In4Ga4P3As5 (Pm), neutral As-on-In antisite (site 4 of 4), 32-atom cell, from the pure elements by AM05 (remark: doubtful: it includes the strain energy of another functional's geometry) => ΔE_f 1.37 eV
Ag₈Cu(1 0 0) slab (No. 2), 9.4-Å-thick slab by hybrid DFT (HSE06) (remark: doubtful: it includes the strain energy of another functional's geometry) => surface energy σ 0.94 J/m2
Cd₂ZnS₂Te(11-20) slab (No. 156), 10.4-Å-thick slab by vdW-DF2 => conduction band minimum below the vacuum level 4.65 eV
Rh₇Co₂ (No. 162) by DFT-PBEsol (remark: not the ground state) => min. optical phonon freq. at Γ (imag. as negative) 107.1 cm-1
Ca₄MgIn₃ (No. 166) by HSEsol => density of states N(E) averaged over approximately E_F ± 0.4 eV 0.384 states/eV per atom
SrScCuTe₃(1 1 0) slab (No. 63), 8.0-Å-thick slab by hybrid DFT (HSE06) => conduction band minimum below the vacuum level 3.20 eV
FeNiSb6 (C2/m), neutral Sb vacancy (site 4 of 4), 32-atom cell, from the pure elements by SG4 (remark: doubtful: it includes the strain energy of another functional's geometry) => ΔE_f 3.15 eV
MoReS₂Te₂(1 1 0) slab (No. 44), 15.0-Å-thick slab by DFT (r2SCAN) => surface energy σ 0.46 J/m2
PbHfO₃ (lead hafnate) (No. 11), (0 1 0) face, 5.1-Å-thick slab by HSEsol => E_vac − E_VBM 6.35 eV
ZrTa₄C₅ (No. 139), substitutional titanium on the tantalum site (site 2 of 2), 1 out of 20 by hybrid DFT (HSE06) => density of states N(E) averaged over approximately E_F ± 0.4 eV 0.246 states/eV per atom
γ-germanium(IV) nitride (No. 227), substitutional chlorine on the nitrogen site, Cl doping level: 6.25% by DFT (r2SCAN) => theoretical max. energy gap near E_F 0.206 eV, theoretical electronic gap between occupied and empty levels 0.089 eV
Ti₂Rh₆B(1 1 1) slab (No. 225), 9.0-Å-thick slab by BLYP (remark: doubtful: it includes the strain energy of another functional's geometry) => surface energy σ 1.80 J/m2
CdS (Cm), P substituting for S (site 4 of 6), 1 in 24 by r2SCAN+D4 (remark: doubtful: the moment doesn't fit the electron count, so bands are partly filled on this k-mesh) => net spin magnetic moment per cell 0.778 μ_B, largest on-site spin moment 0.292 μ_B
Ba2Pd4ZnAs3 (P-4m2), neutral Zn-on-As antisite (4-fold site), 30-atom cell, from the pure elements by OFR2 (remark: doubtful: it includes the strain energy of another functional's geometry) => ΔE_f 0.99 eV
Hg₅S₂Te₃(1 0 0) slab (No. 119), 6.7-Å-thick slab by PET-OMAD-S+D3(BJ) (machine-learned potential) (remark: doubtful: the cell's symmetry or starting geometry may have kept it from a lower structure) => surface energy σ 0.40 J/m2
CdZn₄S₂Te₃(0 1 0) slab (No. 8), 4.2-Å-thick slab by hybrid DFT (HSE06) => E_vac − E_VBM 6.21 eV